Calculated properties

When trigonal Ti$_4$WIr in P$\bar{3}$m1, no. 164 is calculated with r²SCAN, the ω$_p$ is 3.42 eV, the rms electron group velocity at E$_F$ is 2.56 ×10⁵ m/s, the ρ$_{0λ}$ product is 11.7 ×10⁻¹⁶ Ω m², the minimum plasma frequency is 3.32 eV, the maximum Drude plasma frequency is 3.62 eV and the product of resistivity and electron mean free path along the most favourable axis is 11.2 ×10⁻¹⁶ Ω m².